r2SCAN-D4//ωB97X-D3(BJ) predicts that the gas-phase dissociative ionization e⁻ + LaOCl → LaCl + O⁺ + 2 e⁻ (remark: not checked against measurements; a ground state's spin is unsure) has a thermochemical reaction threshold ΔE(0 K) of 21.33 eV.

r2SCAN+rVV10 gives polar orthorhombic (Pca21) Hf0.5Zr0.5O2 with Al on 3.12% of the cation sites, Sc on 3.12% of the cation sites and compensating vacancies on 1.56% of the O sites (stress-free, one quasi-random Hf15Zr15AlScO63 cell) a mean static relative permittivity at constant strain of 23.1, a low-frequency dielectric constant along [100], the long axis, at constant strain of 19.4, an ε_22^S (static) of 24.5 and a static dielectric tensor component ε_33 at fixed strain, with 3 along the polar axis c of 25.4.

r2SCAN gives wurtzite GaN alloyed with Sr and Hf at 4.17% and 4.17% of the cation sites, respectively (zero stress, one Ga44Sr2Hf2N48 special quasirandom structure (SQS)) (remark: not checked against measurements) a k_t² of 2.3 %.

harmonic transition-state theory on RPBE//rev-vdW-DF2 gives the reaction Ru(acac)2(CO)2* → Ru(acac)2(CO)* + CO* on Ru(0001) precovered with 5.0 H per nm² (1.59 nm² cell, acac: acetylacetonate) (remark: the search may have missed a lower arrangement of the layer; may be too fast, as any rise to the separated fragments isn't counted; the reactant is unbound in this method, so this means little) a 200 °C forward rate constant, log10(k/s⁻¹) of 11.3, a 300 °C forward rate constant, log10(k/s⁻¹) of 11.5 and a 400 °C forward rate constant, log10(k/s⁻¹) of 11.6.

r2SCAN ΔSCF on r2SCAN+rVV10 geometries predicts that an O atom (in HMoO3; bonded to Mo; accepting an H bond from O) of the adsorbed product of the step O-MoO2Cl* + H2O → O-MoO2(OH)* + HCl (earlier: MoO2Cl2 binds at O-H and loses Cl as HCl) on amorphous InGaZnO4 bearing 6.9 OH groups per square nanometer (adsorbed at an areal density of 0.86/nm²) (remark: not checked against measurements; one small patch, and a learned potential made the glass; the surface is metastable, as it has a lower form; the product may have lower forms) has an O 1s CLS vs. Mo-bonded O in gas-phase MoO2Cl2 of -2.36 eV, an O 1s BE shift, initial-state part (reference: O bonded to Mo in gas-phase MoO2Cl2) of -1.22 eV and a final-state contribution to the O 1s core-level shift relative to O bonded to Mo in gas-phase MoO2Cl2 of -1.14 eV.

rev-vdW-DF2 gives Zn(acac) adsorbed on Pt(111) (acac: acetylacetonate) (remark: this method missed its lab check) a formation energy (reference phases: Zn(s), CH4(g), H2O(g), H2(g)) of 3.19 eV.

transition-state theory on HSE06-D3(BJ)//r2SCAN+rVV10 predicts that butanethiol adsorbed on GaN(0001), with OH on three in four of the top Ga atoms and H2O on the rest (1.05 nm² cell, gas at 10 Pa) (remark: not checked against measurements; the polar slab has an unscreened field; the slab has a lower form) has a common logarithm of the fraction of sites occupied by the intact molecule at equilibrium at 250 °C, disregarding reactions of -7.5.

HSE06 on r2SCAN geometries predicts that an O atom (bonded to 2 In and 1 Ga; 3.14 Å from the defect) at an O vacancy (charge +2; the missing O was bonded to 3 In; nearest metals In at 2.4 Å, In at 2.6 Å, In at 2.9 Å, In at 2.9 Å and Zn at 3.2 Å) in a-InGaZnO (In:Ga:Zn = 10:1:1) (remark: such values missed their lab check; a learned potential made the glass; the sign means little, as η is near 1) has a C_Q(¹⁷O) of 4.74 MHz.

r2SCAN+rVV10//rev-vdW-DF2 predicts that CH3N(CH3)CH2C(CH3)O on Ni/Si-terminated NiSi(111) in the presence of preadsorbed oxygen (10.4 × 10¹⁴ atoms/cm²) (supercell area of 1.16 nm²) (remark: the same calculation in rev-vdW-DF2 missed its lab check on clean surfaces; the surface itself rearranges; the layer rearranges into a lower form than its reference; the layer has a lower arrangement that the search missed; the search may have missed a lower arrangement of the layer; may include a further rebuilding of the surface) has an adsorption energy E_ads (negative = bound) of -3.62 eV and an adsorption energy difference from the bare surface (positive if weaker) of -0.45 eV.

transition-state theory on HSE06-D3(BJ)//r2SCAN+rVV10 gives the reaction O-H* + Hf(NMe2)4 → O-Hf(NMe2)3* + HNMe2 (Hf(NMe2)4 = tetrakis(dimethylamido)hafnium) at a full inhibitor layer of ethanol (bound by EtOH + OH* → C2H5O* + H2O; 5.6 per nm²), less one molecule per cell, on Cu2O(100) with 5.6 bridging OH/nm² (model of native copper oxide) (1.43 nm² supercell, gas pressure 10 Pa) (remark: not checked against measurements; with estimated vibrations) an Arrhenius activation energy E_a with the adsorbed state as initial state, T = 250 °C of 1.18 eV, a log10 of the surface reaction rate constant relative to the adsorbed state, k in s⁻¹, T = 250 °C of -2.5, a log10 k_r (reverse reaction, k_r in s⁻¹) at 250 °C of 7.3 and a log10 of the reaction probability per surface collision at 250 °C of -15.7.

r2SCAN + Boltzmann transport with a constant mean free path gives BaIr2P2 (space group I4/mmm) (r2SCAN structure) (remark: not checked against measurements) a transverse ordinary magnetoresistance Δρ/ρ_0 (three-axis mean, B × mean free path = 100 T·nm) of 0.65 %, a transverse ordinary magnetoresistance Δρ/ρ_0 (three-axis mean, B × mean free path = 1000 T·nm) of 25 %, a three-axis-averaged longitudinal orbital magnetoresistance at Bλ = 100 T·nm of 0.28 % and a three-axis-averaged longitudinal orbital magnetoresistance at Bλ = 1000 T·nm of 11 %.

r2SCAN with half a core hole predicts that an O atom (neighbours In at 2.12 Å (which has 6 O), In at 2.14 Å (5 O), In at 2.20 Å (6 O), Zn at 2.26 Å (5 O)) in a-InGaZnO (In:Ga:Zn = 4:2:3) (defect-free, melt-quenched sample 4, broadened by 1 eV, energy scale aligned to the experimental peak of ZnO) (remark: not checked against measurements; a learned potential made the glass) has an O K-edge XANES peak height (absolute cross section, peak 1 of 2) of 1.09 Mb and an O K-edge absorption cross section at the 2nd of 2 peaks of 1.00 Mb.